First-principles data

r2SCAN+rVV10 gives a 5-layer stack of MoS2 in AbA BcB AbA BcB CaC stacking (stacking notation starts at the bottom, capitals mark anions) (remark: not checked against measurements) a conduction band minimum relative to the vacuum above (at K) of -4.499 eV, a share of the conduction band minimum on layer 1 from the bottom of 0.00 %, a share of the conduction band minimum on layer 2 from the bottom of 0.00 %, a share of the conduction band minimum on layer 3 from the bottom of 100 %, a share of the conduction band minimum on layer 4 from the bottom of 0.00 % and a share of the conduction band minimum on layer 5 from the bottom of 0.00 %.

scalar-relativistic PBE0 gives an isolated pair of neutral Si and Y atoms (lowest electronic state found, classical scattering by the repulsive part of the potential, by centre-of-mass energy) (remark: not checked against measurements) a momentum-transfer cross section (at 100 eV) of 3.93 Å², a momentum-transfer cross section (at 300 eV) of 2.27 Å², a momentum-transfer cross section (at 1000 eV) of 1.07 Å² and a momentum-transfer cross section (at 3000 eV) of 0.505 Å².

r2SCAN+rVV10 gives one Sb atom on a free-standing 1H-WS2 sheet with an O impurity on one S site of the upper surface (adsorbed state for incidence from below) a Bader charge of Sb of 0.07 e, a Hirshfeld moment of Sb of 2.74 μB, a net spin moment of 3 μB and a shortest Sb-S distance of 3.61 Å.

DD-PBE0 on HSE06 geometries gives the complex formed by an O-for-C substitution and the H interstitial (O_C–H_i) in 4H-SiC (space group P6_3mc, hexagonal) (4H polytype, charge 0, spin 1/2, on the quasi-cubic site of C, about C1 symmetry, nucleus: Si with 1 H at 1.55 Å and 3 C at 1.86 to 1.90 Å, 3.29 Å from the atom with the most spin) (remark: this charge is never the stable one; the isotropic part lacks core polarization) an isotropic ²⁹Si hyperfine coupling a of -230 MHz and an axial ²⁹Si hyperfine coupling b (A∥ = a + 2b) of -22.2 MHz.

rev-vdW-DF2 gives TiCp adsorbed on N/Ti-terminated TiN(100) a net Bader charge on the adsorbate of 0.44 e, a work function change on adsorption (one adsorbate per 1.07 nm²) of 0.37 eV and a highest harmonic wavenumber of the adsorbate of 3149 cm-1.

rev-vdW-DF2 predicts that the Ta_Ir defect 4.4 Å beneath the Al/Ir-terminated (110) surface of IrAl (remark: this method missed its lab check on pure metals) has a substitution energy (Ta taken from solid Ta, Ir returned to solid Ir) of 2.89 eV.

HSE06-D3(BJ)//r2SCAN+rVV10 predicts that the reaction O-H* + Mo(cht)(CO)3 → O-Mo(CO)3(cht·H)* (Mo(cht)(CO)3 = tricarbonyl(cycloheptatriene)molybdenum) on amorphous SiO2 with 4.1 OH per 100 Å² of surface (1.45 nm² periodic slab model) (remark: r2SCAN+rVV10 missed its lab check on barriers; a lower path may exist; one patch of a glass that a learned potential made; the slab has a lower form) has an activation barrier (from the adsorbed state) of 1.25 eV and a transition-state energy (relative to the separated reactants) of -0.03 eV.

DFT-r2SCAN predicts that the complex formed by a Mg-for-Ga substitution and a missing O atom (MgGa–VO) in monoclinic Ga2O3 (+1 charge state, on the oxygen site coordinated by 4 Ga at 1.87 to 2.08 Å and the gallium site coordinated by 6 O at 1.94 to 2.08 Å) (remark: such values missed their lab check) has an initial-state O 1s binding-energy shift from the perfect crystal (one atom 5.5 Å from the defect's centre) of 1.06 eV.

r2SCAN+rVV10 gives the β-Si3N4(0001) surface with NH2 and NH densities of 6.0 and 6.0 per nm², after 2.7 HF per nm² were adsorbed (in-plane supercell area: 1.50 nm2) a shift of the vacuum level from the unmodified surface (against the potential deep in the slab) of 0.51 eV.

r2SCAN on r2SCAN+rVV10 geometries predicts that the reaction P-O + H2 → P-H + H-O of one molecule with one P-O bond in borophosphosilicate glass with three B and two P to 14 Si (modelled as Si28B6P4O75) (at one 1.56 Å bond picked as typical, with the attacked P bonded to 4 O, and the leaving O to 1 P and 1 Si at an angle of 147° to the bond) (remark: the same calculation in r2SCAN+rVV10 missed its lab check on reaction energies; the glass is a bond-switching model) has a reaction energy (from the free gas and the empty glass, negative if favourable) of 0.26 eV.

scalar-relativistic LDA gives an isolated Mn⁰–Re⁰ atom pair (lowest-energy electronic solution found, classical scattering integral over the repulsive part of the pair potential, energy as E_CM) (remark: not checked against measurements) a momentum-transfer cross section (at 100 eV) of 3.82 Å², a momentum-transfer cross section (at 300 eV) of 2.58 Å², a momentum-transfer cross section (at 1000 eV) of 1.53 Å² and a momentum-transfer cross section (at 3000 eV) of 0.847 Å².

harmonic transition-state theory on rev-vdW-DF2 gives the reaction Rh(C2H4)2(Cp)* + O* → Rh(cyclo[CCHCHCHCH])(C2H4)2* + OH* on Rh(111) (remark: this method missed its lab check on barriers) a log10 of the forward rate constant in s⁻¹ (200 °C, per site at unit coverages) of 2.1, a log10 of the forward rate constant in s⁻¹ (300 °C, per site at unit coverages) of 4.1, a log10 of the forward rate constant in s⁻¹ (400 °C, per site at unit coverages) of 5.5 and a log10 of the backward rate constant in s⁻¹ (300 °C, per site at unit coverages) of -8.8.

RPBE//rev-vdW-DF2 predicts that the dissociation of SiIOC(CH3)(CHC(CH3)(O))* into acac* and SiI* on Si-terminated PtSi(011) (b < a < c setting) (acac: acetylacetonate) (remark: a much lower path may exist) has an activation barrier from the adsorbed reactant of 1.51 eV.

rev-vdW-DF2 gives an ordered monolayer of the thiol C2H6S (R-SH → RS* + ½ H2, R = ethyl) on bare (0001)-oriented ruthenium surface (3.97 molecules/nm², 1 per cell) (remark: this kind of calculation missed its lab check; such changes were mostly too negative) a change in work function on coating of -2.26 eV.

PBEsol on r2SCAN+rVV10 geometries gives tetragonal (P4mm) PbZr0.5Ti0.5O3(001) sandwiched between short-circuited Pt(001) electrodes (17 cation planes thick, ending in PbO, ordered alloy, fcc Pt strained to fit the film, abrupt single-domain model) (remark: the same calculation in HSE06 missed its lab check) an electron barrier (interface that the polarization points away from) of 1.65 eV, an electron barrier (interface that the polarization points toward) of 1.22 eV, a hole barrier (interface that the polarization points away from) of 0.74 eV and a hole barrier (interface that the polarization points toward) of 1.18 eV.

rev-vdW-DF2//r2SCAN+rVV10 predicts that tricarbonyl(trimethylenemethane)ruthenium adsorbed on a full inhibitor layer of diethyl sulfide (bound by Et2S → C4H9S* + ½ H2; 2.7 per nm²) on bare Cu(111) (1.48 nm² cell) (remark: not checked against measurements) has a molecular adsorption energy (negative if bound) of -0.32 eV.